* InGaZnO4 in a low-density amorphous state at 5.53 g/cm³, In atom (bonded to 5 O; 3.45 Å from the defect) at interstitial H (charge -1; as H on metal; nearest metals In at 1.8 Å, In at 2.1 Å, Zn at 2.9 Å, In at 3.4 Å and In at 3.5 Å): LAK on r²SCAN geometries (remark: such values missed their lab check, which had only other elements; a learned potential made the glass; usually not the lowest form at this charge; the sign means little, as η is near 1) quadrupole coupling C_Q of ¹¹⁵In 229 MHz